{"formula": "AgH4KTl2", "sg": "Imm2", "xc": "PBEsol", "remark": "doubtful: the cell and its end members may not have kept one structure", "enthalpy of mixing ΔH_mix from the Imm2 end members Tl3AgH4 and K3AgH4 [meV/atom]": -9.685}